{"formula": "Hf2OsBi", "sg": "P4/mmm", "case": "(001) slab", "xc": "r2SCAN meta-GGA", "E_vac − EF [eV]": 4.2}
{"formula": "GeTa2O6", "sg": "Cc", "xc": "r2SCAN meta-GGA", "magnetic moment per atom [μB per atom]": 0.0}
{"formula": "AgIn3Se5", "sg": "C2221", "case": "neutral Ag vacancy", "xc": "r2SCAN+rVV10", "vacancy-induced change in total magnetic moment [μ_B]": 0.00}
{"formula": "WBSe3", "sg": "P-3m1", "xc": "HSE06 hybrid DFT", "calculated band gap Eg [eV]": 1.7}